Simulation summary

Within HSEsol, ordered Si0.5Ge0.5(001) (Pnma) (hydrogen-terminated film, 6.8 Å thick) is found to have an ionisation energy of 5.0 eV.
The (001) face of scandium aluminum nitride (Sc2AlN3) (Immm) (t_film = 18.5 Å) was studied in DFT (LDA), where its ionisation energy equals 3.7 eV.
The (100) surface of Ga5NP3As (Imm2) (5.6 Å film) was studied in optB88-vdW, where its ionisation energy equals 5.1 eV.
Within DFT-PBE, InAl2PAs2(100) (Imm2) (t_film = 4.1 Å) is found to have an ionisation energy of 5.5 eV.